Computed values

Crystal, System, Functional, Remark, d_N–N [Å], Highest harmonic wavenumber of the defect with the host atoms frozen [cm⁻¹], Average Bader effective charge of the N in question [e]
"interstitial N₂ molecule in InGaZnO₄ (amorphous, low density, 5.24 g/cm³)", "charge 0, incorporated as molecular N₂, both N ends free of metal bonds", DFT (r2SCAN), a learned potential made the glass, 1.093, 2422, -0.01